First-principles data

crystal	space group	system	theory	remark	result
4H-SiC	P63mc	Be on Si's site next to interstitial F, in its lowest form at each charge	HSE06 hybrid DFT	not checked against measurements	change in defect formation energy at -1.5% volumetric strain under hydrostatic deformation, charge state 0 192 meV; change in defect formation energy at +1.5% volumetric strain under hydrostatic deformation, charge state 0 -191 meV; ΔE_form (-2% biaxial strain, (001) plane, q = 0) 170 meV; ΔE_form (+2% biaxial strain, (001) plane, q = 0) -294 meV; ΔE_form (-1% strain, uniaxial stress ∥ [100], q = 0, most stable orientation) 10 meV; ΔE_form (+1% strain, uniaxial stress ∥ [100], q = 0, most stable orientation) -73 meV
HfO2	Pca21	La on Hf's site next to N on O's site, in its lowest form at each charge	HSE06 hybrid DFT	the supercell may bias an open shell's anisotropy; not checked against measurements	formation energy relative to the unstrained crystal at -1.5% hydrostatic volume strain, charge +1, Fermi energy at the valence band edge 328 meV; formation energy relative to the unstrained crystal at +1.5% hydrostatic volume strain, charge +1, Fermi energy at the valence band edge -327 meV; ΔE_form (+2% biaxial strain, (001) plane, q = +1, EF at VBM) -491 meV; formation energy relative to the unstrained crystal at -1% strain under [100] uniaxial stress, charge +1, Fermi energy at the valence band edge 117 meV; formation energy relative to the unstrained crystal at +1% strain under [100] uniaxial stress, charge +1, Fermi energy at the valence band edge -116 meV
aluminum nitride	-	Y(Al)–Mg(Al) center, in its lowest form at each charge	HSE06 hybrid DFT	not checked against measurements	change in defect formation energy at -1.5% volumetric strain under hydrostatic deformation, charge state 0 327 meV; change in defect formation energy at +1.5% volumetric strain under hydrostatic deformation, charge state 0 -321 meV; ΔE_form (-2% biaxial strain, (001) plane, q = 0) 842 meV; ΔE_form (+2% biaxial strain, (001) plane, q = 0) -898 meV; ΔE_form (-1% strain, uniaxial stress ∥ [100], q = 0, most stable orientation) 143 meV; ΔE_form (+1% strain, uniaxial stress ∥ [100], q = 0, most stable orientation) -165 meV
rhombohedral lanthanum aluminate	-	Fe(Al), in its lowest form at each charge	HSE06 hybrid DFT	rough, as the host's stress is far from linear; the supercell may bias an open shell's anisotropy; a doubtful electronic state; not checked against measurements	formation energy relative to the unstrained crystal at -1.5% hydrostatic volume strain, charge -1, Fermi energy at the valence band edge 208 meV; formation energy relative to the unstrained crystal at +1.5% hydrostatic volume strain, charge -1, Fermi energy at the valence band edge -204 meV; ΔE_form (+2% biaxial strain, (001) plane, q = -1, EF at VBM) -640 meV; strain-induced shift in formation energy for the lowest-energy defect orientation, uniaxial stress along [100], -1% strain, q = -1, EF = E_VBM -46 meV; strain-induced shift in formation energy for the lowest-energy defect orientation, uniaxial stress along [100], +1% strain, q = -1, EF = E_VBM -100 meV
calcium fluoride	Fm-3m, No. 225	Y(Ca)–O(F) center, in its lowest form at each charge	HSE06 hybrid DFT	the supercell may bias an open shell's anisotropy; not checked against measurements	formation energy relative to the unstrained crystal at -1.5% hydrostatic volume strain, charge +1, Fermi energy at the valence band edge 16 meV; formation energy relative to the unstrained crystal at +1.5% hydrostatic volume strain, charge +1, Fermi energy at the valence band edge -15 meV; change in defect formation energy at -2% biaxial strain in the (001) plane, most favorable orientation, charge state +1, Fermi level at the VBM 57 meV; change in defect formation energy at +2% biaxial strain in the (001) plane, most favorable orientation, charge state +1, Fermi level at the VBM 15 meV; strain-induced shift in formation energy for the lowest-energy defect orientation, uniaxial stress along [110], -1% strain, q = +1, EF = E_VBM 7 meV; strain-induced shift in formation energy for the lowest-energy defect orientation, uniaxial stress along [110], +1% strain, q = +1, EF = E_VBM -3 meV
anatase (titanium dioxide)	-	Y(Ti)–Al(Ti) center, in its lowest form at each charge	HSE06 hybrid DFT	not checked against measurements	formation energy relative to the unstrained crystal at -1.5% hydrostatic volume strain, charge -2, Fermi energy at the valence band edge 240 meV; ΔE_form (-2% biaxial strain, (001) plane, q = -2, EF at VBM) 449 meV; strain-induced shift in formation energy for the lowest-energy defect orientation, uniaxial stress along [100], -1% strain, q = -2, EF = E_VBM 91 meV
bcc Fe	Im-3m	Cd on Fe's site	RPBE	this method missed its lab check	formation energy relative to the unstrained crystal at -1.5% hydrostatic volume strain 190 meV; formation energy relative to the unstrained crystal at +1.5% hydrostatic volume strain -195 meV; strain-induced change in formation energy, (110) biaxial strain of -2% 302 meV; strain-induced change in formation energy, (110) biaxial strain of +2% -288 meV; formation energy relative to the unstrained crystal at -1% strain under [100] uniaxial stress 37 meV; formation energy relative to the unstrained crystal at +1% strain under [100] uniaxial stress -40 meV
cubic Y2O3	Ia-3	Al on Y's site next to N on O's site, in its lowest form at each charge	HSE06 hybrid DFT	the supercell may bias an open shell's anisotropy; not checked against measurements	change in defect formation energy at -1.5% volumetric strain under hydrostatic deformation, charge state 0 -145 meV; change in defect formation energy at +1.5% volumetric strain under hydrostatic deformation, charge state 0 135 meV; E_f(ε) − E_f(0) for charge state q = 0, biaxial strain ε = -2% in the (001) plane, most favorable orientation -296 meV; E_f(ε) − E_f(0) for charge state q = 0, biaxial strain ε = +2% in the (001) plane, most favorable orientation 112 meV; ΔE_form (-1% strain, uniaxial stress ∥ [110], q = 0, most stable orientation) -73 meV; ΔE_form (+1% strain, uniaxial stress ∥ [110], q = 0, most stable orientation) 12 meV